GGA-PBEsol run on Ti₂Pt₂InBi(110) slab (I4̄2d), slab thickness = 4.4 Å finished: calculated E_gap = 0.0 eV
r²SCAN run on Ru₂Cl₅I (Amm2), substitutional manganese impurity at the ruthenium site, sublattice concentration 1/8 (remark: doubtful: it includes the strain energy of another functional's geometry) finished: energy of substitution = -2.2 eV
PET-OMat-S (machine-learned potential) run on Ti2IrO5 (C2/m), neutral Ti vacancy (site 1 of 2), 48-atom cell, from the pure elements finished: ΔEf = 3.0 eV
GGA-PBEsol run on WTiC₂ (P31m), substitutional tantalum impurity at the titanium site (3-fold site), sublattice concentration 1/9 finished: energy of substitution = 0.0 eV
r²SCAN run on HfS2, Ti substituting for Hf in a sheet, 25% Ti finished: CBM depth below vacuum = 5.5 eV
GGA-PBEsol run on Zr4PtZn (C2/m), (100) surface, 16.3 Å film finished: surface energy γ = 2.2 J/m2
HSE06 run on wurtz-kesterite Li₂CoSnS₄, substitutional sodium impurity at the lithium site (site 2 of 2), sublattice concentration 1/8 finished: calculated largest eigenvalue gap in the neighborhood of the Fermi level = 3.025 eV, calculated HOMO-LUMO energy gap ΔEHL = 3.025 eV, total magnetic moment per cell = 12 μB, largest local magnetic moment (spin contribution) = 2.595 μB [observed: undoped Li2CoSnS4 (monoclinic, Pc): band gap 2.42 eV]
MACE-MPA-0 (machine-learned potential) run on K₄Ta₃NbO₁₂ (Im3̄m), neutral vacant oxygen site (next to 1 Nb and 1 Ta), 40 atoms per supercell, pure elements as reference finished: ΔEf = 5.0 eV
HSE06 run on Zn₅SSe₃Te(112̄0) slab (R3m), slab thickness = 6.0 Å finished: surface energy γ = 0.3 J/m2
r²SCAN+D4 run on LaCu₂F₆(110) slab (C2/m), slab thickness = 11.1 Å finished: mean density of states in a window of roughly ±0.2 eV centred on EF = 0.421 states/eV per atom, spin polarization ratio near the Fermi energy = -100 %, largest local magnetic moment (spin contribution) = 0.450 μB
r²SCAN+SOC run on HfZr4NbN6 (P3m1), P substituting for N (site 6 of 6), 1 in 18 finished: energy of substitution = 2.5 eV
HSE06 run on NbNi₂ (I4/mmm) finished: mean density of states in a window of roughly ±0.4 eV centred on EF = 0.370 states/eV per atom
HSE06 run on RbCl3 (P-1), Br substituting for Cl (site 2 of 3), 1 in 18 finished: calculated largest eigenvalue gap in the neighborhood of the Fermi level = 3.869 eV, calculated HOMO-LUMO energy gap ΔEHL = 3.869 eV
r²SCAN run on MgAlGaO₄ (Imma) finished: volume per atom = 10 Å3/atom
r²SCAN run on β-diindium trisulfide, substitutional antimony impurity at the sulfur site (site 1 of 3), sublattice concentration 1/24 (remark: doubtful) finished: total magnetic moment per cell = 0.333 μB, largest local magnetic moment (spin contribution) = 0.110 μB
r²SCAN run on TaVSi (P-62m) finished: cell length a = 6.692 Å, c-axis length = 3.404 Å
r²SCAN run on Pd₇Ag₂(101̄1) slab (P3̄1m), slab thickness = 10.6 Å finished: mean density of states in a window of roughly ±0.2 eV centred on EF = 1.375 states/eV per atom
r²SCAN run on argentic fluoride (AgF₂) (I4/mcm), (101) facet, slab thickness = 11.1 Å (remark: doubtful: the cells may differ in a second way, such as a distortion that only some of them made, so their differences needn't come from the stated change) finished: work function = 6.7 eV
PET-OMat-S (machine-learned potential) run on ZrNiInSe₃ (Cmcm), neutral vacant nickel site, 36 atoms per supercell, pure elements as reference finished: ΔEf = 0.8 eV
HSE06 run on Li₅PS₄Cl₂ (Amm2), substitutional bismuth impurity at the sulfur site (4-fold site), 25% Bi-doped (remark: doubtful: the run may have ended in a false, metastable or unconverged electronic or spin state) finished: calculated largest eigenvalue gap in the neighborhood of the Fermi level = 1.435 eV, calculated HOMO-LUMO energy gap ΔEHL = 0.000 eV, total magnetic moment per cell = 0.004 μB, largest local magnetic moment (spin contribution) = 0.002 μB
LDA run on Zr₂VCo₃ (R3̄m), neutral vanadium-on-zirconium antisite, 24 atoms per supercell, pure elements as reference (remark: doubtful: it includes the strain energy of another functional's geometry) finished: ΔEf = 1.2 eV
HSE06 run on Sc₃NiGa₃Ge₂(101̄0) slab (P6̄2m), slab thickness = 5.7 Å (remark: doubtful: it includes the strain energy of another functional's geometry) finished: surface energy γ = 1.1 J/m2
r²SCAN run on TaNbCAs (P3̄m1), substitutional silicon impurity at the arsenic site, sublattice concentration 1/8 finished: energy of substitution = 0.6 eV
r²SCAN run on SrZn₃Ga₉ (P1̄), neutral interstitial hydrogen, 26 atoms/cell finished: mean density of states in a window of roughly ±0.4 eV centred on EF = 0.303 states/eV per atom